Computed values

Crystal, Symmetry, Case, Functional, Remark, Result
a free-standing (001) film of 2 cation layers cut from tetragonal (P42/nmc) Hf0.5Zr0.5O2, -, "indexed on a 3.6 × 3.6 × 5.2 Å cell, Hf and Zr in alternate planes, with 2 × (O replaced by 2 F) on each face per 26 Å² cell", one-shot HSE06 on r2SCAN+rVV10 orbitals and geometries, not checked against measurements, energy of the crystal that it was cut from relative to the bulk monoclinic (P21/c) phase 125.5 meV per cation
amorphous HfO2 surface with an OH density of 6.7 nm⁻², -, "reaction SiMe3(NEt2) → SiMe3* + NEt2* (SiMe3(NEt2) = (diethylamino)trimethylsilane), 1.19 nm² periodic slab model", HSE06-D3(BJ)//r2SCAN+rVV10, "not checked against measurements; a product has no bond to the surface, and might desorb; one patch of a glass that a learned potential made", reaction energy (from the separated reactants to the adsorbed products) -0.75 eV
reaction Rh(acac)(CO)2* + O* → Rh(CH3C(O)CHC(CH2)O)(CO)2* + OH* on Rh(111) precovered with 5.1 O per nm², -, "1.57 nm² cell, acac: acetylacetonate", RPBE//rev-vdW-DF2, the clean surface's cell may differ in width, "energy of the transition state less that on the clean surface, both relative to the gas 1.63 eV"
otherwise hydrogen-saturated 2×1 silicon (001) surface, -, "band of the bend of SiH bonded to three Si (2 modes per cell) at the reacting site after the step Si2H6(g) → Si2H5* + H* (at the two atoms of one dimer (bare Si and bare Si)), slab model with a cell area of 2.4 nm²", r2SCAN+rVV10, "not checked against measurements; this method's intensities are noisy on Si and Ge, and weak ones by twofold or more; the product may have lower forms", "infrared intensity (per cell, field normal to the surface) 0.4 km/mol"
InRh2La2, P4/mbm, r2SCAN-relaxed structure, r²SCAN, -, ballistic conductance per area (across the (001) plane) 0.382 ×10¹⁵ S/m²; ballistic conductance per area (across the (100) plane) 0.260 ×10¹⁵ S/m²; ballistic conductance per area (across the (110) plane) 0.259 ×10¹⁵ S/m²; ballistic conductance per area (across the (101) plane) 0.371 ×10¹⁵ S/m²; ballistic conductance per area (across the (111) plane) 0.358 ×10¹⁵ S/m²
gas-phase ligand exchange Ru(MeCp)2 + AlH3 → RuH(MeCp) + AlH2(MeCp), -, -, PW6B95-D3(BJ)//ωB97X-D3(BJ), not checked against measurements, reaction enthalpy at 298 K 268.4 kJ/mol
amorphous SiBCN with 8% H (modelled as Si28B24N54C8H10), -, "reaction B-C + H2O → B-OH + H-C of one molecule with one B-C bond, at one 1.61 Å bond picked as typical, with the attacked B bonded to 2 N and 1 C, and the leaving C to 1 B and 3 Si at angles of 102°, 110° and 132° to the bond", r2SCAN+rVV10, this method missed its lab check on reaction energies; the glass is a bond-switching model; this glass's gap and easiest reactions may be those of defects, "reaction energy (from the free gas and the empty glass, negative if favourable) -1.05 eV"
rock salt AlN with Zn on 25% of the cation sites and Ti on 25% of the cation sites, -, "stress-free, one quasi-random Al24Zn12Ti12N48 cell", r2SCAN+rVV10, -, effective coordination number of N 5.7; mean bond length of N 2.068 Å
CHCHCHC adsorbed on Si-terminated t-WSi2(112), -, -, rev-vdW-DF2, this method missed its lab check, formation energy (against CH4(g) and H2(g)) 4.29 eV
the reaction N2H4* + Br* → NH2NH* + HBr* on Mo(110) precovered with 5.3 Br per nm², -, 1.12 nm² cell, r2SCAN+rVV10//rev-vdW-DF2, "the same calculation in rev-vdW-DF2 missed its lab check on clean surfaces' barriers; the layer rearranges into a higher form than its reference, and a lower one may exist; the clean surface's value is doubtful", "energy of the transition state less that on the clean surface, both relative to the gas 0.89 eV"
TiSi2 (titanium disilicide), Fddd, "self-supporting film (orientation (010), thickness 1.24 nm), 18-atomic-layer slab, Si termination on both sides, each truncated 0.72 Å above the underlying Ti layer, axes chosen so that a < b < c", r²SCAN, this method missed its lab check on elements' work functions, work function 4.52 eV
"Ge(111) capped by a monolayer of Cl, one on each topmost Ge", -, "etch step (*Ge)3GeCl + Cl(g) → (*Ge)2GeCl2 + *Ge• (Cl• breaking the Ge-Ge back bond), in-plane supercell area: 1.25 nm2", rev-vdW-DF2//r2SCAN+rVV10, r2SCAN+rVV10 missed its lab check on barriers; a barrierless path may exist; a lower path may exist; its electronic state is in doubt; semilocal DFT tends to lower or remove radicals' barriers; the saddle may be that of another motion, activation barrier (from an intermediate) 0.45 eV; reverse barrier (from an intermediate) 0.80 eV; overall barrier (largest rise from any state to a later one) 0.45 eV